DFT results

With HSE06, we obtain for Mn_i diffusion in indium sesquioxide (In2O3) (bixbyite, doubly positive, unpaired electrons: 5) (remark: this method missed its lab check) a 3D migration barrier of 0.78 eV.